hybrid DFT (HSE06) gives cubic zirconium platinum germanide (ZrPtGe) (space group F-43m) (remark: doubtful: it includes the strain energy of another functional's geometry) an enthalpy of formation of -1.2 eV/atom. PET-OMat-S (machine-learned potential) gives monoclinic Ti2CuAl3 intermetallic (space group Pm) a Voigt–Reuss–Hill shear modulus of 50.10 GPa, an aggregate Young's modulus Y (VRH) of 129.6 GPa, a Poisson's ratio (Voigt–Reuss–Hill average) of 0.293, a longitudinal sound velocity vl (polycrystalline) of 6.341 km s⁻¹, a transverse wave speed cT in a polycrystalline solid of 3.430 km s⁻¹ and an elastic-constant Debye temperature TD of 456.0 K. r²SCAN+SOC gives trigonal zirconium titanium niobium nitride (Zr2TiNbN4) (space group P3m1) an enthalpy of formation of -1.7 eV/atom. optB88-vdW predicts that Mg3Cd3Se5Te (space group P3m1) has a hole conductivity effective mass (directional harmonic mean) of 0.301 m₀.